First-principles data

formula	case	theory	remark	result
the aqueous cleavage of the Sn-O bond of Sn(OH)3-OSi(OH)3 (a cluster model of a silicate of Sn) by HF	3 further explicit waters, etchant at 1 mol/L, a path on which the metal first binds the new group	PBE0-D3(BJ)/SMD//B3LYP-D4	this method missed its lab check; the change with temperature is unreliable; the metal has fewer neighbors than in many solids, so may react far more easily than its film; the metal may hold too few waters; ωB97M-V's barriers on metals are below measured ones; forms with a further bridge, which can be much lower, were left out	log10(k_Eyring/s⁻¹) per bond at 80 °C with 1 mol/L etchant 6.4
the aqueous oxidation of the Si-Si bond of Si(SiH3)(PH2)(OH)-SiH3 (a cluster model of silicon with phosphorus) by H2O2	3 further explicit waters, etchant at 1 mol/L, multistep oxidation	r2SCAN-D4/SMD//B3LYP-D4	this method missed its lab check; the change with temperature is unreliable	log10(k_Eyring/s⁻¹) per bond at 80 °C with 1 mol/L etchant -3.0
Si(OH)2F–OSiH3 + H2O (aqueous Si–O cleavage assisted by HF, SiO2 cluster model)	3 further explicit waters, etchant at 1 mol/L, associative path	DLPNO-CCSD(T)/CBS//B3LYP-D4 plus ωB97M-V/SMD solvation	this method missed its lab check; the change with temperature is unreliable	log10(k_Eyring/s⁻¹) per bond at 80 °C with 1 mol/L etchant -0.2
the aqueous cleavage of the Si-H bond of SiH(SiH3)2-H (a cluster model of silicon) by HF with HCl	3 further explicit waters, etchant at 1 mol/L, its parts already together, direct path with no adduct	r2SCAN-D4/SMD//B3LYP-D4	this method missed its lab check; the change with temperature is unreliable	log10 k (Eyring, per bond, k in s⁻¹, 80 °C, 1 M preassociated etchant) -1.3
the aqueous cleavage of the Si-Si bond of SiH-Si at a corner of a ten-atom cage cut from silicon and capped with H, as on a (111) face (a cluster model of silicon) by HF	3 further explicit waters, etchant at 1 mol/L, associative path	PBE0-D3(BJ)/SMD//B3LYP-D4	this method missed its lab check; the change with temperature is unreliable	log10(k_Eyring/s⁻¹) per bond at 80 °C with 1 mol/L etchant -8.2
the aqueous oxidation of the Ge-Ge bond of GeH2(GeH3)-GeH3 (a cluster model of germanium) by H2O2 with HCl	3 further explicit waters, etchant at 1 mol/L, its parts already together, one-step oxidation	LC-ωPBE-D3(BJ)/SMD//B3LYP-D4	this method missed its lab check; the change with temperature is unreliable; ωB97M-V's barriers for Ge and SiGe are far above those from measured etch rates	log10 k (Eyring, per bond, k in s⁻¹, 80 °C, 1 M preassociated etchant) -15.5
neutral hydrolysis of the SiF2-Si backbond in water on an edge of the H-capped Si10 cage model of Si(100)	3 further explicit waters, in pure water, associative path	r2SCAN-D4/SMD//B3LYP-D4	this method missed its lab check; the change with temperature is unreliable	log10(k_Eyring/s⁻¹) per bond at 80 °C in pure water 3.6; log10(k_Eyring/s⁻¹) per bond at 160 °C in pure water 3.8
aqueous Si-Si bond oxidation reaction SiH2(OH)-SiH2SiH3 + H2O2 (cluster model of silicon)	3 further explicit waters, etchant at 1 mol/L, multistep oxidation	LC-ωPBE-D3(BJ)/SMD//B3LYP-D4	this method missed its lab check; the change with temperature is unreliable	log10(k_Eyring/s⁻¹) per bond at 80 °C with 1 mol/L etchant -7.8
the aqueous cleavage of the Sn-O bond of Sn(OH)3-OSn(OH)3 (a cluster model of SnO2) by F⁻	1 further explicit water, etchant at 1 mol/L, a path on which the metal first binds the new group	ωB97M-V/C-PCM//B3LYP-D4	this method missed its lab check; the change with temperature is unreliable; the metal has fewer neighbors than in many solids, so may react far more easily than its film; the metal may hold too few waters; with so few waters the separated reactants lie too high, so the etchant seems too reactive; ωB97M-V's barriers on metals are below measured ones; forms with a further bridge, which can be much lower, were left out	log10(k_Eyring/s⁻¹) per bond at 80 °C with 1 mol/L etchant 1.6
HBr attack on an In(OH)2(H2O)-PH2 cluster representing InP with In–P bond rupture in aqueous medium	3 further explicit waters, etchant at 1 mol/L, its parts already together, a path on which the metal first binds the new group	r2SCAN-D4/SMD//B3LYP-D4	this method missed its lab check; the change with temperature is unreliable; a lower path may exist; the metal has fewer neighbors than in many solids, so may react far more easily than its film; the metal may hold too few waters; ωB97M-V's barriers on metals are below measured ones	log10 k (Eyring, per bond, k in s⁻¹, 80 °C, 1 M preassociated etchant) -4.4
Si(OH)2F–OSiH3 + H2O (aqueous Si–O cleavage assisted by NH3, SiO2 cluster model)	3 further explicit waters, etchant at 1 mol/L, associative path	ωB97M-V/C-PCM//B3LYP-D4	this method missed its lab check; the change with temperature is unreliable	log10(k_Eyring/s⁻¹) per bond at 80 °C with 1 mol/L etchant 3.5
the aqueous cleavage of the Si-F bond of Si(OSiH3)3-F (a cluster model of fluorinated SiO2) by water (helped by F⁻)	3 further explicit waters, etchant at 1 mol/L, associative path	ωB97M-V/C-PCM//B3LYP-D4	this method missed its lab check; the change with temperature is unreliable	log10(k_Eyring/s⁻¹) per bond at 80 °C with 1 mol/L etchant 2.9
aqueous cleavage of the Ge-S bond of Ge(OH)3-SGeH3 (a cluster model of sulfur-passivated germanium) by acid hydrolysis with H3O⁺	3 further explicit waters, etchant at 1 mol/L, associative path	LC-ωPBE-D3(BJ)/SMD//B3LYP-D4	this method missed its lab check; the change with temperature is unreliable; probably too high, as the hydronium must stay beside the bond	log10(k_Eyring/s⁻¹) per bond at 80 °C with 1 mol/L etchant -4.5; log10(k_Eyring/s⁻¹) per bond at 160 °C with 1 mol/L etchant -3.3
scission of the Si-N bond of SiH(OH)2-NHSiH3 (a Si3N4 model cluster) by OH⁻ in aqueous solution	3 further explicit waters, etchant at 1 mol/L, associative path	DLPNO-CCSD(T)/CBS//B3LYP-D4 plus ωB97M-V/SMD solvation	this method missed its lab check; the change with temperature is unreliable; ωB97M-V's Si-N barriers are far below those from measured etch rates	log10(k_Eyring/s⁻¹) per bond at 80 °C with 1 mol/L etchant 3.9
the aqueous oxidation of the Si-Si bond of SiH(OSiH3)2-SiH3 (a cluster model of silicon's native oxide) by HO2⁻	3 further explicit waters, etchant at 1 mol/L, multistep oxidation	PBE0-D3(BJ)/SMD//B3LYP-D4	this method missed its lab check; the change with temperature is unreliable	log10(k_Eyring/s⁻¹) per bond at 80 °C with 1 mol/L etchant 7.4
scission of the Si-N bond of Si(NHSiH3)2(OH)-NHSiH3 (a Si3N4 model cluster) by HF2⁻ in aqueous solution	3 further explicit waters, etchant at 1 mol/L, associative path	r2SCAN-D4/SMD//B3LYP-D4	this method missed its lab check; the change with temperature is unreliable; ωB97M-V's Si-N barriers are far below those from measured etch rates	log10(k_Eyring/s⁻¹) per bond at 80 °C with 1 mol/L etchant 4.2